First-principles data

formula  symmetry  case  theory  remark  result
beta-gallium(III) oxide  C2/m  substitutional Ir impurity at the Ga site (Ir$_\text{Ga}$), minimum-energy configuration at every charge state  r²SCAN  not checked against measurements  relaxation volume in charge state +1 with the Fermi level at the valence band maximum 2.9 Å^3; defect relaxation volume in charge state +1 at E$_{F}$ = E$_{CBM}$ 10.1 Å^3
zincblende gallium(III) phosphide  -  substitutional Sn impurity at the P site (Sn$_\text{P}$), charge 0, spin 1/2, about C1 symmetry, nucleus: P with 4 Ga at 2.36 to 2.38 Å, 3.82 Å from the atom with the most spin  r²SCAN on HSE06 geometries  the isotropic part lacks core polarization  A$_{iso}$(³¹P) 59.0 MHz; ³¹P dipolar HFC A$_{dip}$ (A∥ = A$_{iso}$ + 2A_dip) 20.8 MHz
wurtzite aluminum nitride  P6$_{3}$mc  N-N pair (N$_\text{i}$–N$_\text{i}$), charge -1, spin 1/2, about C1 symmetry, nucleus: N with 4 Al at 1.84 to 2.00 Å, 2.32 Å from the atom with the most spin  HSE  -  ¹⁴N principal hyperfine coupling constant (smallest in magnitude) 21.1 MHz; nitrogen-14 hyperfine interaction tensor eigenvalue with the middle absolute value 21.3 MHz; ¹⁴N hyperfine A-tensor eigenvalue with the largest absolute value 36.9 MHz; core-polarization correction to the ¹⁴N Fermi-contact hyperfine coupling -4.85 MHz
Ge(111) whose top Ge atoms each carry one Cl, after 1.6 O per nm² have adsorbed  -  reaction 1/2 O2(g) → O(surface), in-plane supercell area: 1.25 nm2  HSE06//r²SCAN+rVV10  r2SCAN+rVV10 missed its lab check on metals; a rebuilt layer, which a real surface needn't reach  mean reaction energy between zero coverage and this coverage -1.65 eV; mean reaction energy between 0.8 nm⁻² and this coverage -1.99 eV
in-plane diffusion of Re in the Σ3 (112)/[1$\bar{1}$0] symmetric tilt GB of BCC Mo  -  -  GGA-PBEsol  the same calculation in r2SCAN missed its lab check  Re_Mo–V_Mo pair migration barrier along [1$\bar{1}$0] 1.54 eV; Re_Mo–V_Mo pair migration barrier along [11$\bar{1}$] 1.35 eV
Si0.5Ge0.5(100)-(2×1), with one F on each dimer atom  -  etch step F2(g) → F (on a further Si) + F (on the site's own Si), with the surface's Ge-Si and Si-Ge parted (the first reaction of F2 near the Si-Si back bond of (*Ge)(*Si)SiF2; once the site has reacted with 1 F2), at a site with one Si that starts bonded to F at 1.59, F at 1.59, Si at 2.34 and Ge at 2.38 Å, 1.22 nm² cell  transition-state theory on HSE06-D3(BJ)//r²SCAN+rVV10  r2SCAN+rVV10 missed its lab check on barriers; another bond may react more easily; one random arrangement of the alloy; the saddle may be that of another motion  log10 of the elementary-step rate per free surface site in s⁻¹ from the gas at p = 1 Torr and T = 25 °C 2.2; log10 of the elementary-step rate per free surface site in s⁻¹ from the gas at p = 1 Torr and T = 250 °C 2.7; log10 of the elementary-step rate per free surface site in s⁻¹ from the gas at p = 1 Torr and T = 600 °C 3.2
Ti(N(CH3)2)3Cp adsorbed on Si-terminated C54-TiSi2(111) precovered with 4.4 I per nm²  -  periodic surface cell of 1.82 square nanometres  rev-vdW-DF2  -  q$_{Bader}$(ads) 0.01 e; adsorption-induced work function change -0.28 eV; top harmonic vibrational frequency of the adsorbed species 3150 cm⁻¹
amorphous Ga-Zn oxide (Ga:Zn = 1:5)  -  O atom (neighbours Zn at 1.83 Å (which has 4 O), Zn at 1.90 Å (4 O), Zn at 1.90 Å (4 O); 3.15 Å from the defect) at an O vacancy (charge 0; the missing O was bonded to 4 Zn; nearest metals Zn at 1.4 Å, Zn at 1.9 Å, Zn at 1.9 Å, Ga at 3.3 Å and Zn at 3.5 Å), 1 eV broadening, energy scale calibrated to ZnO's measured peak  r²SCAN with a full core hole  such values missed their lab check; a learned potential made the glass  oxygen K-edge photoabsorption onset (defined by σ reaching 0.25 Mb) 531.79 eV; centroid energy of the O K-edge absorption spectrum between 528 and 548 eV 538.66 eV; E$_{peak}$ (O K-edge XAS, peak 1 of 3) 533.5 eV; position of the 2nd of 3 oxygen K-edge absorption peaks 536.6 eV; O K-edge absorption peak energy (3rd of 3 peaks) 546.0 eV